Cd$_4$TeS$_2$Se [Cm] by Stillinger-Weber (force field) → Hill-averaged shear modulus G$_H$ 31.14 GPa, Hill Young's modulus E$_H$ 78.30 GPa, highest Γ-point phonon frequency of the simulation cell 357.4 1/cm, formation energy referenced to the Cm phases of Cd$_4$S$_3$Se and Cd$_4$Te$_3$Se 23.68 meV per atom, ν$_H$ 0.257, longitudinal acoustic velocity (polycrystalline average) 4.197 km s⁻¹
InHg$_2$CuSe$_4$ [Cm] by DFT-PBEsol → Hill-averaged shear modulus G$_H$ 17.01 GPa, Hill Young's modulus E$_H$ 46.10 GPa, ν$_H$ 0.355, longitudinal acoustic velocity (polycrystalline average) 3.274 km s⁻¹, transverse elastic wave velocity in the polycrystal 1.551 km s⁻¹, Θ$_D$ (elastic) 174.7 K
Zn$_3$Ti$_2$Hf [P4/mmm] by PET-OMat-S (machine-learned potential) → Hill-averaged shear modulus G$_H$ 48.67 GPa, Hill Young's modulus E$_H$ 127.6 GPa, C11 139.5 GPa, C12 99.27 GPa, C13 99.22 GPa, C33 137.8 GPa
La3Pd2Sn4 [C2/m] by PET-OMat-S (machine-learned potential) → Hill-averaged shear modulus G$_H$ 21.42 GPa, Hill Young's modulus E$_H$ 57.90 GPa, ν$_H$ 0.351, longitudinal acoustic velocity (polycrystalline average) 3.505 km s⁻¹, transverse elastic wave velocity in the polycrystal 1.677 km s⁻¹, Θ$_D$ (elastic) 187.7 K
Rh$_3$Zr$_2$Hf [Immm] by PET-OMAD-S (machine-learned potential) → Hill-averaged shear modulus G$_H$ 50.66 GPa, Hill Young's modulus E$_H$ 138.2 GPa, ν$_H$ 0.364, longitudinal acoustic velocity (polycrystalline average) 4.729 km s⁻¹, transverse elastic wave velocity in the polycrystal 2.188 km s⁻¹, Θ$_D$ (elastic) 282.5 K
Si$_3$GeC$_2$ [Cmc2$_1$] by PET-MAD-S 1.6 (machine-learned potential) → Hill-averaged shear modulus G$_H$ 114.0 GPa, Hill Young's modulus E$_H$ 272.9 GPa, highest Γ-point phonon frequency of the simulation cell 742.7 1/cm, formation energy referenced to the P63mc phases of SiC and SiGe 308.0 meV per atom, ν$_H$ 0.198, hardness (Vickers, empirical estimate) 17.21 GPa
Sc5SbSe4 [Immm] by MACE-MPA-0 (machine-learned potential) → Hill-averaged shear modulus G$_H$ 37.60 GPa, Hill Young's modulus E$_H$ 95.22 GPa, ν$_H$ 0.266, longitudinal acoustic velocity (polycrystalline average) 4.801 km s⁻¹, transverse elastic wave velocity in the polycrystal 2.709 km s⁻¹, Θ$_D$ (elastic) 322.8 K
AuCuF6 [P21/c] by SevenNet-0 (machine-learned potential) → Hill-averaged shear modulus G$_H$ 10.55 GPa, Hill Young's modulus E$_H$ 27.97 GPa, ν$_H$ 0.326, longitudinal acoustic velocity (polycrystalline average) 2.672 km s⁻¹, transverse elastic wave velocity in the polycrystal 1.358 km s⁻¹, Θ$_D$ (elastic) 189.8 K
Nb6Mo5Ge [Immm] by PET-OMat-S (machine-learned potential) → Hill-averaged shear modulus G$_H$ 69.14 GPa, Hill Young's modulus E$_H$ 185.9 GPa, ν$_H$ 0.344, longitudinal acoustic velocity (polycrystalline average) 5.671 km s⁻¹, transverse elastic wave velocity in the polycrystal 2.762 km s⁻¹, Θ$_D$ (elastic) 359.7 K
Ru5Pt [P-6m2] by PET-OMAD-S (machine-learned potential) → Hill-averaged shear modulus G$_H$ 155.9 GPa, Hill Young's modulus E$_H$ 400.3 GPa, C11 546.3 GPa, C12 186.6 GPa, C13 187.2 GPa, C33 559.9 GPa
HgCdMg$_2$Te$_4$ [P3m1] by PET-OMAD-S (machine-learned potential) → Hill-averaged shear modulus G$_H$ 11.50 GPa, Hill Young's modulus E$_H$ 31.30 GPa, C11 54.27 GPa, C12 32.91 GPa, C13 25.68 GPa, C33 61.25 GPa
Sr2SnO4 [Fddd] by DFT (r2SCAN) → Hill-averaged shear modulus G$_H$ 29.40 GPa, Hill Young's modulus E$_H$ 78.38 GPa, ν$_H$ 0.333, longitudinal acoustic velocity (polycrystalline average) 4.941 km s⁻¹, transverse elastic wave velocity in the polycrystal 2.473 km s⁻¹, Θ$_D$ (elastic) 317.1 K
GaIn$_3$N$_4$ [I$\bar{4}$2m] by DFT-PBEsol → Hill-averaged shear modulus G$_H$ 62.54 GPa, Hill Young's modulus E$_H$ 164.2 GPa, C11 193.1 GPa, C12 122.8 GPa, C13 123.3 GPa, C33 190.2 GPa
Zn$_4$CdO$_5$ [I$\bar{4}$] by MACE-MPA-0 (machine-learned potential) → Hill-averaged shear modulus G$_H$ 34.51 GPa, Hill Young's modulus E$_H$ 94.34 GPa, C11 154.1 GPa, C12 92.54 GPa, C13 106.8 GPa, C33 141.6 GPa
SnHfCd$_2$O$_6$ [P2$_1$/c] by SevenNet-0 (machine-learned potential) → Hill-averaged shear modulus G$_H$ 69.88 GPa, Hill Young's modulus E$_H$ 183.6 GPa, highest Γ-point phonon frequency of the simulation cell 696.0 1/cm, formation energy referenced to the Pnma phases of CdSnO$_3$ and CdHfO$_3$ -4.233 meV per atom, ν$_H$ 0.314, longitudinal acoustic velocity (polycrystalline average) 5.642 km s⁻¹
Ag3Cu4 [Cm] by PET-OMAD-S (machine-learned potential) → Hill-averaged shear modulus G$_H$ 36.34 GPa, Hill Young's modulus E$_H$ 99.99 GPa, ν$_H$ 0.376, longitudinal acoustic velocity (polycrystalline average) 4.266 km s⁻¹, transverse elastic wave velocity in the polycrystal 1.903 km s⁻¹, Θ$_D$ (elastic) 267.4 K
CrNa$_3$SiCO$_7$ [P2$_1$/m] by DFT (r2SCAN) → Hill-averaged shear modulus G$_H$ 33.66 GPa, Hill Young's modulus E$_H$ 88.95 GPa, maximum local spin moment 2.524 μ_B, ν$_H$ 0.321, longitudinal acoustic velocity (polycrystalline average) 6.468 km s⁻¹, transverse elastic wave velocity in the polycrystal 3.318 km s⁻¹
BiBa$_2$Li$_8$Sb$_3$ [Pm] by PET-OMAD-S+D3(BJ) (machine-learned potential) → Hill-averaged shear modulus G$_H$ 24.35 GPa, Hill Young's modulus E$_H$ 58.41 GPa, highest Γ-point phonon frequency of the simulation cell 410.7 1/cm, formation energy referenced to the R$\bar{3}$m phases of Li$_4$BaBi$_2$ and Li$_4$BaSb$_2$ 0.669 meV per atom, ν$_H$ 0.199, longitudinal acoustic velocity (polycrystalline average) 3.695 km s⁻¹
CuAg$_9$ [C2/m] by PET-OMAD-S (machine-learned potential) → Hill-averaged shear modulus G$_H$ 38.14 GPa, Hill Young's modulus E$_H$ 103.3 GPa, ν$_H$ 0.354, longitudinal acoustic velocity (polycrystalline average) 3.981 km s⁻¹, transverse elastic wave velocity in the polycrystal 1.892 km s⁻¹, Θ$_D$ (elastic) 250.9 K
Cd2ZnO3 [Imm2] by MACE-MPA-0 (machine-learned potential) → Hill-averaged shear modulus G$_H$ 23.45 GPa, Hill Young's modulus E$_H$ 65.38 GPa, ν$_H$ 0.394
Sc$_7$ZrSi [Fmm2] by MACE-MPA-0 (machine-learned potential) → Hill-averaged shear modulus G$_H$ 33.36 GPa, Hill Young's modulus E$_H$ 85.45 GPa, highest Γ-point phonon frequency of the simulation cell 239.1 1/cm, formation energy referenced to the I4/mmm phases of Sc$_8$Si and Zr$_8$Si -2.028 meV per atom, ν$_H$ 0.281, longitudinal acoustic velocity (polycrystalline average) 5.518 km s⁻¹
Al$_2$Pt$_3$ [P6$_3$/mmc] by PET-OMat-S (machine-learned potential) → Hill-averaged shear modulus G$_H$ 68.20 GPa, Hill Young's modulus E$_H$ 178.1 GPa, C11 320.4 GPa, C12 117.4 GPa, C13 81.15 GPa, C33 211.9 GPa
Au$_2$Ni [I4/mmm] by EAM (force field) → Hill-averaged shear modulus G$_H$ 36.34 GPa, Hill Young's modulus E$_H$ 101.1 GPa, C11 211.3 GPa, C12 116.2 GPa, C13 143.2 GPa, C33 163.3 GPa
VAl12 [Im-3] by PET-OMat-S (machine-learned potential) → Hill-averaged shear modulus G$_H$ 42.52 GPa, Hill Young's modulus E$_H$ 108.2 GPa, C11 132.3 GPa, C12 52.98 GPa, C44 44.54 GPa, ν$_H$ 0.273